Co2Mn(PO4)2 [P21/c]; r2SCAN+U; formation energy: -2.18 eV per atom
Sc3Rh5B2 [P4/mbm]; r2SCAN meta-GGA; zz component of the B electric-field-gradient tensor in its principal axis system: 0.24 ×10²¹ V/m²; EFG asymmetry (B): 0.66; abs(CQ) for B: 0.232 MHz; highest ν_NQR(B): 0.124 MHz
orthorhombic AlPdSr [Pbcm]; r2SCAN meta-GGA; shortest Pd–Al distance: 2.59 Å; shortest Sr–Pd distance: 3.08 Å
cubic CaPt4Sr [F-43m]; r2SCAN meta-GGA; mean atoms-in-molecules (AIM) basin volume for Sr: 16.4 Å³; mean atoms-in-molecules (AIM) basin volume for Ca: 13.0 Å³; mean atoms-in-molecules (AIM) basin volume for Pt: 21.6 Å³